Calculated properties

the gas-phase dissociation As(CF3) → As + CF3; CCSD(T)//ωB97X-D3(BJ) (remark: not checked against measurements); bond dissociation energy at 0 K 2.23 eV
gas-phase reaction AsH2(iBu) → AsH3 + Me2C=CH2; CCSD(T)//PBE0-D3(BJ) (remark: not checked against measurements); HTS − H_reactants at 298 K, single step 253.5 kJ/mol
densified amorphous SiO2 network, one NH3 molecule, at the TS, bottleneck of one cell, ring = 8 Si + 8 O, d(bottleneck center–nearest atom) = 1.9 Å in the unperturbed host, guest–host d_min = 1.99 Å for H···O; r2SCAN+rVV10 (remark: the glass is a bond-switching model); 7th highest guest harmonic frequency in the frozen-host approximation 550 1/cm; 8th highest guest harmonic frequency in the frozen-host approximation 510 1/cm; 9th highest guest harmonic frequency in the frozen-host approximation 400 1/cm; 10th highest guest harmonic frequency in the frozen-host approximation 350 1/cm; 11th highest guest harmonic frequency in the frozen-host approximation 250 1/cm
the gas-phase ion-pair formation e⁻ + GaCl2 → GaCl⁺ + Cl⁻ + e⁻; PBE0-D3(BJ)//ωB97X-D3(BJ) (remark: not checked against measurements); thermochemical threshold Eth(0 K) 8.40 eV
electron-impact ion-pair formation from gas-phase GeCl2(NH2)2 yielding GeCl2(NH2)⁺ and NH2⁻; ωB97M-V//ωB97X-D3(BJ) (remark: not checked against measurements); thermochemical threshold Eth(0 K) 10.61 eV
beta-Si3N4 in P6_3/m, Fe at an interstitial site, charge +2, spin 2, about Ci symmetry, nucleus: Si with 4 N at 1.70 to 1.77 Å, 2.84 Å from the atom with the most spin, mean of 2 alike; HSE06 (remark: the isotropic part lacks core polarization); isotropic hyperfine interaction with the ²⁹Si nucleus -0.14 MHz; ²⁹Si anisotropic HFCC A_aniso (A∥ = A_iso + 2A_aniso) -0.64 MHz
amorphous HfO2, reaction Hf-O + HCl → Hf-Cl + H-O of one molecule with one Hf-O bond, at one 2.12 Å bond picked as typical, with the attacked Hf bonded to 6 O, and the leaving O to 4 Hf at angles of 89°, 102° and 137° to the bond; PBE0-D3(BJ) on r2SCAN+rVV10 geometries (remark: the same calculation in r2SCAN+rVV10 missed its lab check on reaction energies; a learned potential made the glass; other bonds change too; the search is unsure in glasses with a metal; the molecule falls apart with no barrier); energy change on reaction, starting from the free gas and the gas-free glass (negative when favoured) 1.51 eV
CF2 adsorbed at a hydroxylated wurtzite ZnO(0001) surface bearing 5.6 OH in bridging sites per nm², coverage 0.92 per nm², reacted: split into CF (on O and Zn) and F (on Zn), 1 C-F bond opened; RPBE-D3//r2SCAN+rVV10 (remark: not checked against measurements; the slab has an unscreened polarization field; other products may be lower); ΔE_ads, reactive, from the gas phase (exothermic < 0) -3.57 eV
aqueous [Ru(C7H6N2)(H2O)5]³⁺, octahedral, doublet, ligand bound by 1 ring N, protonated at ring N; ligand, in any protonation state: benzimidazole; B3LYP-D4/C-PCM with no outer waters; bond length r(O-H) at the H bearing the most positive charge 0.974 Å; zero-point energy (ZPE) 658.4 kJ/mol; coordination number of ruthenium 6
CF2 on the AlN(0001) surface with 3/4 ML NH2 and 1/4 ML NH3 on the top Al atoms, undissociated, 1.00 molecules/nm²; r2SCAN+rVV10 (remark: the slab has an unscreened polarization field; at best metastable, as a reacted form is lower in r2SCAN+rVV10); min. nonbonded d(C···N), C in adsorbate, N in surface 2.52 Å; largest change in d(C–F) from the free to the adsorbed molecule 0.023 Å
indium zinc oxide (amorphous, 1 In per 5 Zn), O atom (bonded to 4 Zn; 2.79 Å from the defect) at an O vacancy (charge 0; the missing O was bonded to 1 In and 3 Zn; nearest metals Zn at 1.6 Å, Zn at 1.7 Å, In at 2.2 Å, Zn at 2.6 Å and Zn at 3.1 Å); r2SCAN (remark: such values missed their lab check; a learned potential made the glass); ¹⁷O quadrupolar coupling constant C_Q 1.53 MHz; EFG asymmetry parameter η 0.19
R3m phase of InGaZnO4 with hafnium impurities occupying 6.25% of the indium lattice sites (7.7×10²⁰ per cm³), crystal with Ga and Zn in separate layers, periodic array of neutral dopants, at the undoped r2SCAN lattice, site symmetry 3m, no spin-orbit coupling; r2SCAN (remark: the same calculation in HSE06 missed its lab check; another form is close in energy, and other methods may prefer it); optical effective mass along the c axis (undoped host, rigid bands, same electron concentration) 0.395 m0; m*_opt ⊥ c (undoped host, rigid bands, same n) 0.389 m0
two-atom system of uncharged Y and Hf in free space, lowest state found, head-on (180° c.m. scattering), c.m. energies; scalar-relativistic LDA (remark: not checked against measurements; lacks spin-orbit coupling, which matters here); closest-approach distance at 1 eV 1.889 Å; closest-approach distance at 3 eV 1.807 Å; closest-approach distance at 10 eV 1.644 Å; closest-approach distance at 30 eV 1.434 Å; closest-approach distance at 100 eV 1.168 Å
two-atom system of uncharged Ne and Tl in free space, lowest-energy state found, classical scattering from the repulsive branch, Tl incident on Ne at rest, as a function of laboratory energy; scalar-relativistic r2SCAN (remark: not checked against measurements); elastic stopping cross section at 1113 eV 685 eV Å²; elastic stopping cross section at 3338 eV 1230 eV Å²; elastic stopping cross section at 11128 eV 2090 eV Å²; elastic stopping cross section at 33384 eV 3090 eV Å²
polar orthorhombic (Pca21) HfO2 with Si on 6.25% of the cation sites, unstressed, one Hf30Si2O64 SQS, uniform polarization inversion, SA-type oxygen displacement across the cation planes, Pbcm structure on the path; LDA (remark: not checked against measurements); polarisation switching barrier 172.4 meV per formula unit; total energy change on polarization reversal with the dopant configuration frozen 0.2 meV per formula unit; ferroelectric polarization Ps along c, half of the total reversal 2P_s 79.0 μC cm⁻²
adsorbed CF3C(O)CO on Rh(211); optB88-vdW//rev-vdW-DF2 (remark: the same calculation in rev-vdW-DF2 missed its lab check); energy of formation from H2O(g), CH4(g), HF(g) and H2(g) 4.92 eV
clean W(110), tetrakis(dimethylamido)hafnium adsorbed on a full inhibitor layer of benzotriazole (bound by benzotriazole → C6H5N3*; 2.0 per nm²), less one molecule per cell,, 1.48 nm² supercell; r2SCAN+rVV10 (remark: not checked against measurements); adsorption energy for molecular (undissociated) adsorption, negative if favorable -2.44 eV
gaseous Ir(allyl)(CO)2, name: (allyl)dicarbonyliridium; PBE0-D3(BJ)//ωB97X-D3(BJ) (remark: not checked against measurements); vertical ionisation energy (VIE) 8.13 eV; adiabatic ionisation energy 8.04 eV; VEA 0.39 eV; adiabatic electron affinity 0.70 eV; anion vertical electron detachment energy (VEDE) 0.94 eV
[VOF4(H2O)]− in water, singlet with a distorted octahedral ligand arrangement; ωB97M-V/SMD//B3LYP-D4 with no outer waters; V partial atomic charge (IAO) 1.63 e; ⟨q_IAO⟩ of the F ligands -0.56 e; oxo oxygen partial charge from intrinsic atomic orbital analysis -0.43 e; total IAO partial charge of the H₂O ligand 0.06 e; maximum hydrogen IAO charge 0.418 e
two-atom system of uncharged Lu and Pt in free space, lowest state found, E(AB) − E(A) − E(B); scalar-relativistic LDA (remark: not checked against measurements); V(r = 0.45 Å) 7324.8 eV; V(r = 0.5 Å) 5148.6 eV; V(r = 0.6 Å) 2601.5 eV; V(r = 0.7 Å) 1406.6 eV; V(r = 0.8 Å) 794.6 eV; V(r = 0.9 Å) 460.5 eV
N vacancy in the interfacial region of pseudomorphic Al0.25Ga0.75N on GaN(0001), 1.0 Å into Al0.25Ga0.75N from interface 1, the Ga-polarity (0001) surface of GaN adjoining Al0.25Ga0.75N, 4 Ga first neighbours; HSE06 (remark: one site in one model); net spin moment, q = -1 0.00 μB; minimum Ga–Ga distance across the vacancy (q = -1) 2.66 Å
loss of one H atom from adsorbed SiHCl2 to the Cu(111) surface, leaving SiCl2* and H*; rev-vdW-DF2 (remark: not checked against measurements); surface reaction energy ΔE, each adsorbate in its own cell -0.04 eV
H adatom layer on the (111) face of molybdenum, surface cell area 1.2 nm²; r2SCAN+rVV10//rev-vdW-DF2 (remark: at best metastable in rev-vdW-DF2); average formation energy per adsorbate at a coverage of 23.3 nm⁻², relative to gas-phase H2 -0.41 eV
InGaZnO4 with an amorphous structure, O atom (bonded to 1 In, 1 Ga and 1 Zn at 1.89 to 2.02 Å), quenched structure 7, no defects; LAK on r2SCAN geometries (remark: such values missed their lab check; a learned potential made the glass); ¹⁷O quadrupolar coupling constant C_Q 4.50 MHz
4H-SiC in P6_3mc, vacant Si site, 4H polytype, charge -1, spin 3/2, on the hexagonal site of Si, about C3v symmetry, nucleus: C with 4 Si at 1.88 to 1.91 Å, 2.96 Å from the atom with the most spin, mean of 6 alike; DD-PBE0 on HSE06 geometries; ¹³C Fermi contact term a 4.14 MHz; ¹³C anisotropic hyperfine parameter b (A∥ = a + 2b) 1.40 MHz; net spin within the atom's Voronoi cell 0.036 electrons
parallel bilayer of BN midway between Ab Bc and Ab Ca stacking, out-of-plane pressure of 1 GPa, stacking labeled bottom to top, anions in uppercase; rev-vdW-DF2 (remark: not checked against measurements; sensitive to the choice of valence shells); energy (enthalpy) relative to Ab Bc stacking 5.46 meV per unit cell; vdW gap d_vdW (atomic plane to atomic plane) 3.233 Å
tetragonal NbAs in I4_1md, free-standing 1.25 nm diameter [100] nanowire, 24 atoms per unit cell, composition Nb12As12; r2SCAN; proportion of bulk bonds up to 3.16 Å long missing from the unrelaxed as-cut structure 18 %; proportion of under-coordinated atoms in the unrelaxed, as-cut geometry 50 %
oxygen vacancy (V_O) close to the interface between amorphous SiO2 and amorphous InGaZnO4 (model 2), 5.4 Å into the amorphous SiO2 from interface 1, total charge 0, reaction: Si-Si + HF → Si-F + H-Si; r2SCAN (remark: one path at one site in one model; not checked against measurements); relative energy of the initial state (zero: separated neutral site and HF gas molecule) -0.47 eV; ETS relative to neutral site + HF(g) 1.48 eV; FS energy referenced to the separated reactants, neutral site and gas-phase HF -1.37 eV
clean Ru(0001), tetrakis(dimethylamido)hafnium adsorbed on a full inhibitor layer of 1,2,4-triazole (bound by triazole → C2H3N3*; 3.8 per nm²), less one molecule per cell,, 1.57 nm² supercell; transition-state theory on optB88-vdW//r2SCAN+rVV10 (remark: not checked against measurements; it binds more strongly between the inhibitors; with estimated vibrations); Arrhenius activation energy of molecular desorption at 250 °C 1.04 eV; log10 of the molecular desorption rate constant in s⁻¹ at 150 °C 6.7; log10 of the molecular desorption rate constant in s⁻¹ at 250 °C 9.1; log10 of the molecular desorption rate constant in s⁻¹ at 350 °C 10.7
interstitial H near the interface of nitrided SiO2 on 4H-SiC(11-20), amorphous SiO2 layer, 1.5 Å away from interface 2, bonded to 1 nitrogen when the charge is +1 and to 1 silicon when it is -1; r2SCAN (remark: one site in one model; shallow levels aren't counted; its depth differs with its charge); stable charge state in the p-type limit (EF at the top of the 4H-SiC valence band) 1 e; defect charge state with the Fermi level at the conduction band edge of 4H-SiC -1 e
gaseous Ni(iPr-amd)⁺, triplet, cation of: (N,N'-diisopropylacetamidinato)nickel; B2GP-PLYP-D3(BJ)//ωB97X-D3(BJ) (remark: the singlet is spin-contaminated, so the true gap is probably about twice this); relative electronic energy of the singlet (triplet = 0) 0.45 eV
CoSi2 in Fm-3m, interstitial Ta; RPBE + defect scattering theory (remark: not checked against measurements); dilute-limit defect resistivity per at.% 8.37 μΩ cm per at.%